When AuPt3 [P4/mmm] is calculated with vdW-DF3-opt1, the N(E) within ~0.2 eV of EF is 1.434 states/eV per atom and the ⟨vF⟩ is 3.250 10⁵ m/s.